Calculated properties

1. ordered Cd0.5Zn0.5Sn0.5Ge0.5O3 in R3: PBEsol electron band mass 0.19 m₀
2. HfPtS4 in P2/m: PBEsol calculated smallest direct gap 0.832 eV
3. ordered In0.75Al0.25P0.75As0.25 in Aem2, +0.5% [010] uniaxial strain: SevenNet-0 (machine-learned potential) volume 25.6 Å³ per atom
4. ordered MoS0.5Te1.5 in P3m1: optB88-vdW (remark: doubtful: the gap is so narrow that the bands may be crossed or inverted) calculated bandgap 0.11 eV
5. ordered Ge0.25Si0.75 in P-4m2, under biaxial strain of +1.2% in the (100) plane: Tersoff (force field) elastic strain energy 3.526 meV/atom, average in-plane stress (tensile positive) 2.241 GPa
6. CoCu in P3m1, under biaxial strain of +1% in the (0001) plane: PBEsol density of electronic states g(E) within roughly 0.2 eV on either side of the Fermi level 0.789 states/eV per atom, spin polarisation near the Fermi level -56.24 %, highest spin magnetic moment among all atomic sites 1.688 μ_B
7. Fe5Co3 in Cmmm, under biaxial strain of +0.75% in the (001) plane: PBE unit-cell parameter a 2.852 Å, b 4.066 Å, cell length c 15.97 Å, theoretical density 8.179 g/cm³, average nearest-neighbor distance 2.447 Å, shortest Fe–neighbor distance in the first coordination shell 2.445 Å
8. In2Al3NP4 in R3m, at a pressure of 2 GPa: GFN1-xTB (tight binding) volume 21.2 Å³ per atom
9. Zr2TaNb2N5 in R3m: PBE (remark: doubtful: it includes the strain energy of another functional's geometry) formation energy per atom -1.36 eV per atom
10. SnSSe, isolated sheet, ε_biax = +1.2% in plane: MACE-MPA-0 (machine-learned potential) (remark: without LO-TO splitting) ω_max(Γ) 286 cm⁻¹
11. TaVSe5 in I4mm, at a pressure of 4.5 GPa: LDA density of electronic states g(E) within roughly 0.2 eV on either side of the Fermi level 0.631 states/eV per atom, highest spin magnetic moment among all atomic sites 0.000 μ_B
12. Pb2SnTiO6 in P4/mmm: HSE06 calculated bandgap 3.04 eV
13. ZrCoSi2 in P4/mmm: PBE theoretical density 5.963 g/cm³, average nearest-neighbor distance 2.718 Å, unit-cell parameter a 3.889 Å, cell length c 3.799 Å, mean bond length between the Co site and its 12 nearest neighbours 2.729 Å
14. DyTaO4 in P2/c: PBE highest spin magnetic moment among all atomic sites 4.859 μ_B
15. HfGe4SiN8 in R3m: PET-OMAD-S (machine-learned potential) volume 10.3 Å³ per atom
16. cubic perovskite CsSnBr3, under biaxial strain of -1% in the (110) plane: r2SCAN (remark: doubtful: the result may have an error that comes from the set-up or the analysis) electron band mass 0.12 m₀